Computed values

HSE06@PBE predicts that a rhombohedral AlBN2(11-20) slab (R3m, No. 160) (5.7 Å film) has an E_vac − E_VBM of 6.22 eV.
HSE06@PBE gives a ferroelectric sodium nitrite(110) slab (6.1 Å film) an E_vac − E_VBM of 7.06 eV.
PBE+D3(BJ) gives a sheet of monoclinic Ge5SiP6 (Cm, No. 8) (1 layer) an E_vac − E_VBM of 5.66 eV.
DFT-PBE predicts that a tetragonal zirconium germanate(100) slab (I-4m2, No. 119) (5.8 Å film) has an E_vac − E_VBM of 6.35 eV.
PBE+D3(BJ) predicts that a sheet of Ti2N2ClBr (Pmm2) (3 layers) (remark: doubtful) has an E_vac − E_VBM of 5.57 eV.
HSE06@PBE predicts that an orthorhombic In2GaP3(010) slab (Imm2, No. 44) (18.2 Å film) has an E_vac − E_VBM of 5.48 eV.
r2SCAN+D3(BJ) gives the (11-20) surface of LiGaSe2 (R3m) (8.1 Å film) an E_vac − E_VBM of 6.04 eV.
DFT-PBE predicts that a trigonal InGa2SbAs2(11-20) slab (P3m1, No. 156) (8.6 Å film) has an E_vac − E_VBM of 4.81 eV.
HSEsol predicts that a sheet of monoclinic ordered SnS1.5Se0.5 (Pm, No. 6) (3 layers) (remark: doubtful) has an E_vac − E_VBM of 6.59 eV.
DFT-PBE gives a trigonal potassium fluorotitanate(10-10) slab (P-3m1, No. 164) (5.0 Å film) an E_vac − E_VBM of 7.16 eV.
DFT (LDA) predicts that a sheet of WSSe (C2/m) (1 layer) has an E_vac − E_VBM of 5.60 eV.
DFT-r2SCAN predicts that a rhombohedral RbCd4As3(11-20) slab (R-3m, No. 166) (8.9 Å film) has an E_vac − E_VBM of 4.26 eV.
PBE0@PBE gives a rhombohedral PbCdSSe(11-20) slab (R3m, No. 160) (6.3 Å film) an E_vac − E_VBM of 6.30 eV.
PBE0@PBE predicts that a monoclinic BaNCSCl(010) slab (P2_1/m, No. 11) (9.1 Å film) has an E_vac − E_VBM of 6.75 eV.
HSE06@PBE predicts that a cubic Sr2HfSiO6(110) slab (Fm-3m, No. 225) (10.9 Å film) has an E_vac − E_VBM of 6.33 eV.
PBE+D3(BJ) gives a cubic indium(III) phosphide(110) slab (F-43m, No. 216) (10.5 Å film) an E_vac − E_VBM of 5.19 eV. Experimentally, it has an ionisation energy of 5.69 eV ((110) face, photothreshold).
DFT-PBE predicts that the (11-20) surface of Al2NP (P3m1) (5.2 Å film) has an E_vac − E_VBM of 5.39 eV.
rev-vdW-DF2 gives a NaCl-type lutetium mononitride(110) slab (10.1 Å film) an E_vac − E_VBM of 3.36 eV.
WC predicts that the (001) surface of ZrTiO4 (P2/c) (12.7 Å film) has an E_vac − E_VBM of 5.84 eV.
optB86b-vdW predicts that a (001) film of MgO (about 10 Å thick) has an E_vac − E_VBM of 5.43 eV.
HSE06@PBE gives an orthorhombic hafnium orthosilicate(010) slab (Cmmm, No. 65) (13.0 Å film) an E_vac − E_VBM of 8.54 eV.
PBE+D3(BJ) predicts that a trigonal MgZn2O3(11-20) slab (P3m1, No. 156) (9.8 Å film) has an E_vac − E_VBM of 5.63 eV.
PBE0@PBE gives a trigonal BaMg2P2(11-20) slab (P-3m1, No. 164) (8.8 Å film) an E_vac − E_VBM of 4.86 eV.
optB88-vdW predicts that an anatase-type zirconium dioxide(001) slab (I4_1/amd, No. 141) (13.3 Å film) has an E_vac − E_VBM of 5.90 eV.
DFT-PBE predicts that the (110) surface of rock-salt BaTe (Fm-3m) (10.0 Å film) has an E_vac − E_VBM of 4.07 eV. As measured, BaTe (cubic, Fm-3m) has an ionisation energy of 4.8 eV (298 K, photoelectric threshold).
HSE06@PBE gives a sheet of monoclinic ordered BiSbSe1.5Te1.5 (Cm, No. 8) (2 layers) (remark: doubtful) an E_vac − E_VBM of 5.53 eV.
PBE+D3(BJ) predicts that a monoclinic ordered Sb2Se0.5Te2.5(010) slab (C2/m, No. 12) (8.5 Å film) has an E_vac − E_VBM of 4.53 eV.
WC predicts that the (100) surface of SnGeO4 (Cmmm) (12.9 Å film) has an E_vac − E_VBM of 7.89 eV.
DFT-PBEsol gives a trigonal stannic oxide(0001) slab (P3_221, No. 154) (8.3 Å film) an E_vac − E_VBM of 7.38 eV. Measurements on SnO2 (P42/mnm) find an ionisation energy of 7.9 eV (valence band maximum relative to vacuum).
DFT-PBEsol gives a (10-10) film of Al5GaN6 (about 9 Å thick ({11-20} on the underlying hexagonal axes), with Sc for the outermost Al) an E_vac − E_VBM of 3.86 eV.
DFT-r2SCAN predicts that a ZB gallium(III) arsenide(110) slab (18.4 Å film) has an E_vac − E_VBM of 5.14 eV. As measured, the (110) surface of GaAs (F-43m) has an ionisation energy of 5.47 eV (single crystal, (110) face, cleaved surface, photoelectric yield spectra).
DFT-PBEsol predicts that a rhombohedral NaSbSeTe(11-20) slab (R3m, No. 160) (8.4 Å film) has an E_vac − E_VBM of 4.50 eV.